DFT results

- orthorhombic K$_3$LiGe$_2$Si$_2$ (space group Pnma, #62), (001) slab: DFT-r2SCAN ionization energy 2.40 eV
- orthorhombic HfSnSe$_3$ (space group Pnma, #62), (001) slab: DFT-r2SCAN ionization energy 5.38 eV
- monoclinic SbO(AsO$_4$) (space group C2/c, #15), (110) slab: DFT-r2SCAN ionization energy 9.14 eV
- trigonal germanium(IV) sulfide (space group P$\bar{3}$m1, #164), (0001) slab: DFT-r2SCAN ionization energy 6.73 eV
- orthorhombic Li$_2$BaGe (space group Pmmn, #59), (101) slab: DFT-r2SCAN ionization energy 2.73 eV
- orthorhombic Be$_2$BCN (space group Pmmn, #59), (201) slab: DFT-r2SCAN ionization energy 4.35 eV
- triclinic Al$_2$Ge$_2$O$_7$ (space group P$\bar{1}$, #2), ($\bar{1}$21) slab: DFT-r2SCAN ionization energy 7.84 eV
- ThVO4 (space group I41/a), (112) surface: DFT-r2SCAN ionization energy 4.44 eV
- alpha-P3N5 (space group C2/c), (100) surface: DFT-r2SCAN ionization energy 6.93 eV
- orthorhombic YMnScS$_4$ (space group Imma, #74), (110) slab: DFT-r2SCAN ionization energy 5.52 eV
- orthorhombic calcium dichloride (space group Pbca, #61), (211) slab: DFT-r2SCAN ionization energy 7.50 eV
- trigonal NaBaAsO$_4$ (space group P3m1, #156), (11$\bar{2}$0) slab: DFT-r2SCAN ionization energy 6.03 eV
- YBiO4 (space group P2/c), (11-1) surface: DFT-r2SCAN ionization energy 7.08 eV
- tetragonal Y$_2$MgS$_4$ (space group I$\bar{4}$m2, #119), (001) slab: r2SCAN+rVV10 ionization energy 6.39 eV
- Sb2O3 (space group Fd-3m), (111) surface: DFT-r2SCAN ionization energy 6.34 eV
- triclinic Mg$_3$MoN$_4$ (space group P$\bar{1}$, #2), (100) slab: DFT-r2SCAN ionization energy 4.81 eV
- CsLiMnS2 (space group I-4m2), (001) surface: DFT-r2SCAN ionization energy 2.06 eV
- rhombohedral Rh$_2$Te$_6$O$_{15}$ (space group R$\bar{3}$, #148), (02$\bar{2}$1) slab: r2SCAN+rVV10 ionization energy 5.08 eV
- orthorhombic AlVBO$_4$ (space group Imma, #74), (011) slab: DFT-r2SCAN ionization energy 3.19 eV
- Bi2GeTe4 (space group R-3m), (0001) surface: r2SCAN+rVV10 ionization energy 5.40 eV
- rhombohedral scandium sesquitelluride (space group R$\bar{3}$c, #167), (0001) slab: r2SCAN+rVV10 ionization energy 5.81 eV
- rhombohedral Cs$_2$HgP (space group R$\bar{3}$m, #166), (10$\bar{1}$1) slab: r2SCAN+rVV10 ionization energy 2.29 eV
- monoclinic Be$_4$Ga$_2$Ge$_3$SiN$_{10}$ (space group C2, #5), (10$\bar{1}$) slab: DFT-r2SCAN ionization energy 5.99 eV
- monoclinic Cs$_4$Fe$_2$Mo$_2$O$_{11}$ (space group P2$_1$/m, #11), (001) slab: DFT-r2SCAN ionization energy 3.32 eV